Calculated properties

HI in P-421c, No. 114 by r2SCAN+rVV10 => main component Vzz of the iodine EFG tensor 88.90 10²¹ V/m², ηQ(I) 0.15, highest ν_NQR(¹²⁷I) 441.7 MHz